| formula | space group | system | functional | remark | result |
|---|---|---|---|---|---|
| VGeSb | P4/nmm | - | DFT (PBEsol) | - | electronic density of states near the Fermi level (within about 0.2 eV) 0.333 states/eV per atom; VRH shear modulus G 98.68 GPa; E<sub>Hill</sub> 236.2 GPa; stiffness matrix element C11 238.9 GPa; stiffness matrix element C12 85.32 GPa; stiffness matrix element C13 63.68 GPa |
| LaRu2Si2N | I4/mmm | (100) surface, 8.1 Å film | HSE06 hybrid DFT | doubtful: it includes the strain energy of another functional's geometry | surface energy 2.1 J/m2 |
| AcZn2PN4 | I-42m | O substituting for N, 1 in 16 | r²SCAN+D3(BJ)-ATM | - | energy of substitution -1.1 eV |
| Ga<sub>3</sub>InTeSe<sub>3</sub> | No. 156 | Cl at the Se position (site 2 of 3), 1 in 12 | HSE06+D3(BJ) | doubtful: it includes the strain energy of another functional's geometry | energy of substitution 1.0 eV |
| Y2CuO4 | Cmce | (110) surface, 4.9 Å film | r2SCAN meta-GGA | - | electronic density of states near the Fermi level (within about 0.2 eV) 0.586 states/eV per atom |
| Y<sub>2</sub>CS | No. 166 | neutral Y vacancy, 28-atom cell, from the pure elements | HSE06 hybrid DFT | doubtful: it includes the strain energy of another functional's geometry | E<sub>f</sub> 8.2 eV |
| La<sub>4</sub>NS<sub>3</sub>Cl<sub>3</sub> | No. 186 | - | optPBE-vdW | - | calculated maximum bandgap in the neighbourhood of the Fermi energy 2.945 eV; calculated energy of the lowest unoccupied state relative to the highest occupied state 2.945 eV |
| SnMoTe4 | P-6m2 | neutral H interstitial, 24-atom cell, from the pure elements | DFT-LDA | doubtful: it includes the strain energy of another functional's geometry | E<sub>f</sub> 0.3 eV |
| GaNi<sub>2</sub>Sc<sub>3</sub>(1 1 0) surface | No. 123 | 6.7 Å film | BEEF-vdW | - | electronic density of states near the Fermi level (within about 0.2 eV) 0.746 states/eV per atom |
| Ba2CuGa7 | C222 | Zn substituting for Ga (site 1 of 5), 1 in 21 | r²SCAN+SOC | doubtful: it includes the strain energy of another functional's geometry | energy of substitution 0.3 eV |
| Al<sub>8</sub>CoZr<sub>2</sub> | No. 123 | neutral Al vacancy (site 3 of 3), 33-atom cell | DFT (PBEsol) | - | electronic density of states near the Fermi level (within about 0.4 eV) 0.364 states/eV per atom |
| Al<sub>2</sub>Co<sub>5</sub>Ti<sub>3</sub>(1 0 1) surface | No. 123 | 11.4 Å film | r2SCAN meta-GGA | doubtful | work function Φ 3.7 eV |